First-principles data

## hexagonal Ga2Ti3Zr3Si [P-62m]
r²SCAN results
density of electronic states at ε_F: 0.84 per eV per atom

## Sr2Ca3Au4 [P21/c]
r²SCAN results
density of electronic states at ε_F: 0.51 per eV per atom

## rhombohedral ScAg7F12 [R-3]
r²SCAN results
density of electronic states at ε_F: 0.25 per eV per atom

## cubic Ga4Ru4Ca3 [I-43m]
r²SCAN results
density of electronic states at ε_F: 0.31 per eV per atom

## monoclinic Zn2Pd3Sr2 [C2/m]
r²SCAN results
density of electronic states at ε_F: 0.40 per eV per atom

## tetradymite-type Hf2PTe2 [R-3m]
r2SCAN+rVV10 results
density of electronic states at ε_F: 0.29 per eV per atom

## CsRb2CeI8 [P2/m]
r2SCAN+rVV10 results
density of electronic states at ε_F: 0.35 per eV per atom

## tetragonal RhZrHf [P4/nmm]
r²SCAN results
density of electronic states at ε_F: 0.69 per eV per atom

## monoclinic Ga3AgY2 [Cm]
r²SCAN results
density of electronic states at ε_F: 0.44 per eV per atom

## monoclinic Zn5Rh2Mg5 [C2/m]
r²SCAN results
density of electronic states at ε_F: 0.40 per eV per atom

## ScNb2Ru3 [P4/mmm]
r²SCAN results
density of electronic states at ε_F: 0.56 per eV per atom

## trigonal Bi2Te [P-3m1]
r2SCAN+rVV10 results
density of electronic states at ε_F: 0.042 per eV per atom